Simulation summary

With r²SCAN, we obtain for Hf6CN2 (P-31m) a heat of formation of -1.17 eV per atom.
With r²SCAN, we obtain for a neutral W vacancy (VW) (next to 3 Mo and 5 W) in W4Mo3 (C2/m) (simulation box of 28 atoms) a mean outward relaxation of the nearest neighbours around the defect of -0.022 angstrom and a largest atomic shift in the host crystal of 0.038 angstrom.
With r²SCAN, we obtain for the (110) surface of CaY5Ru4 (P4/mmm) (9.6 Å film) a γ_surf of 1.36 J/m^2.
With PBEsol, we obtain for Ba2AuN (R-3m) an average volume per atom of 26.9 Å³ per atom.
Calculations on HfTa2Sn (P21/m) with PBEsol yield a cell parameter a of 4.334 angstrom, a lattice parameter b of 3.644 angstrom, a c lattice constant of 10.26 angstrom, a crystallographic density D_x of 13.86 g/cm³, an average nearest-neighbor distance ⟨d_NN⟩ of 2.847 angstrom and an average bond length from Ta to its 8 closest atoms of 2.874 angstrom.
Calculations on a neutral Se antisite on the Au site (SeAu) in KNaAu2Se2 (Amm2) (simulation box of 24 atoms) with DSH (remark: doubtful) yield a M_tot per cell of 0.250 Bohr magnetons and a largest local magnetic moment (spin contribution) of 0.093 Bohr magnetons.
With r²SCAN, we obtain for the (110) surface of CrTiCN (P4mm) (10.4 Å film) a magnetization M of 0.59 μB/atom.
With HSE06, we obtain for a (001) slab of Ti8Zn (I4/mmm) (film 3.9 angstroms in thickness) an electron affinity (EA) of 3.47 eV.
With PBEsol+DMFT, we obtain for TaRh2 (Cmcm) a computed E_gap of 0.00 eV.
With HISS, we obtain for a neutral N interstitial in Y6PSe3S2 (C2/m) (36-atom cell) an average DOS within approximately ±0.4 eV of the Fermi level of 0.264 states/eV per atom.
Calculations on a neutral Al vacancy (VAl) (site 1 of 2) in In2Al2N3P (P3m1) (simulation box of 32 atoms) with r2SCAN+SOC yield an average DOS within approximately ±0.4 eV of the Fermi level of 0.194 states/eV per atom.
With PET-MAD-S 1.6 (machine-learned potential), we obtain for TiRu6Al5 (Cmmm) a minimum optical phonon frequency ω_min at the Γ point (imaginary modes negative) of 136.7 cm⁻¹.
With r2SCAN+SOC, we obtain for a (11-20) slab of TiNb2Ru3 (P-3m1) (film 4.4 angstroms in thickness) an average DOS within approximately ±0.2 eV of the Fermi level of 0.785 states/eV per atom.
Calculations on Ru4TaNb3C6 (P1) with HSEsol (remark: doubtful: it includes the strain energy of another functional's geometry) yield an E_mix (ref. Ru2Ta2C3 and Ru2Nb2C3, both C2/m) of -0.477 meV per atom.
With HSE06, we obtain for a F-for-O substitution (FO) in Lu2O2S (P-3m1) (site fraction 1/12) a computed gap between the highest occupied and lowest unoccupied levels of 0.000 eV.
With HSE06+D3, we obtain for AsSBr (P21/m) a computed E_gap of 1.92 eV. In experiments on AsSBr (phase not stated), the optical gap is 2.67 eV (absorption edge).
With HSE06, we obtain for MgPb3S2Se2 (R3m) a computed smallest direct gap of 0.907 eV.
Calculations on a neutral Ta antisite on the Pd site (TaPd) (site 3 of 4) in MgTa2Pd9 (P4/mmm) (simulation box of 24 atoms) with HSE12s yield an average DOS within approximately ±0.4 eV of the Fermi level of 0.288 states/eV per atom.
Calculations on a (10-10) slab of Mg3Y2Cu (P63/mmc) (film 10.2 angstroms in thickness) with SG4 yield a workfunction of 3.27 eV.
Calculations on a Sn-for-As substitution (SnAs) (site 2 of 2) in Ca8As5S (I-4) (site fraction 1/10) with SOGGA11 yield an average DOS within approximately ±0.4 eV of the Fermi level of 0.122 states/eV per atom.
With HSE06, we obtain for a (0001) slab of MnFe3 (P63/mmc) (film 7.8 angstroms in thickness) (remark: doubtful: it includes the strain energy of another functional's geometry) a γ_surf of 1.84 J/m^2.
Calculations on an As-for-S substitution (AsS) in CsLaS2 (R-3m) (site fraction 1/14) with r²SCAN yield a cell parameter a of 4.362 angstrom, a c lattice constant of 24.22 angstrom, a doped-site bond distance d_avg, averaged over the 3 nearest neighbours of 3.067 angstrom and a volume change per atom of 1.163 %.
Calculations on a Sb-for-Zr substitution (SbZr) in La2Zr2O7 pyrochlore (site fraction 1/8) with r2SCAN+D3(BJ)-ATM yield a computed largest eigenvalue gap in the neighborhood of the Fermi level of 3.104 eV and a computed gap between the highest occupied and lowest unoccupied levels of 0.348 eV.
With LDA, we obtain for a Se-for-Ga substitution (SeGa) in hexagonal YGaO3 (P63cm) (site fraction 1/6) (remark: doubtful: differences from other cells or methods may come from unequal k-meshes, smearings or other settings) a largest local magnetic moment (spin contribution) of 0.288 Bohr magnetons.